Compound  Symmetry  Case  Theory  Remark  Result
GeSi₂  Imm2  under biaxial strain of +1.6% in the (001) plane  PET-OMAD-S (machine-learned potential)  without LO-TO splitting  highest-frequency Γ mode without LO–TO splitting 467 cm-1
TaNbO5  Pmn21  +2.4% biaxial strain in the (001) plane  PBE  -  mean atomic volume 14.6 Å^3/atom
AgAl₃  Cmmm  -  r²SCAN  -  ρ_calc 4.816 g/cm3; average nearest-neighbor distance ⟨dNN⟩ 2.807 angstrom; a 5.614 angstrom; lattice constant b 7.946 angstrom; c-axis length 2.919 angstrom; avg. NN distance at the Al site (12 neighbors) 2.845 angstrom
PbCu₂  I4/mmm  -  PBE  -  heat of formation 0.27 eV/atom
BiSb₃Te₆  Cm  under biaxial strain of -2% in the (001) plane  PBE+D3(BJ)  -  mean atomic volume 30.9 Å^3/atom
Co₂Cu  P3̄m1  under biaxial strain of -1% in the (0001) plane  MEAM (force field)  -  strain energy 2.352 meV/atom; average in-plane stress (σxx + σyy)/2 (tensile > 0) -3.398 GPa
Zr₂MoWFe₈  P3m1  -  PBEsol  doubtful  mean atomic volume 12.6 Å^3/atom
Eu₂CoC₄  Ibam  -  PBE+U  -  mean atomic volume 15.5 Å^3/atom